HSE06 gives V_O near the a-HfO$_{2}$/a-Al$_{2}$O$_{3}$ interface (a-HfO$_{2}$ side, 4.1 Å from interface 2, site with 3 Hf nearest neighbors) (remark: one site in one model; the glass itself may hold the carrier; this method missed its lab check) a transition level above valence band of amorphous HfO2 (+1/0) of 4.82 eV, a transition level below conduction band of amorphous HfO2 (+1/0) of 0.73 eV, a transition level above valence band of amorphous Al2O3 (+1/0) of 4.56 eV and a transition level below conduction band of amorphous Al2O3 (+1/0) of 0.88 eV. TASK predicts that V_O with added H near the a-HfO$_{2}$/a-SiO$_{2}$ interface (1.2 Å into the a-HfO$_{2}$ from interface 1) (remark: one site in one model; a metastable level in HSE06; the same calculation in HSE06 missed its lab check) has a transition level above valence band of amorphous HfO2 (+1/0) of 4.26 eV.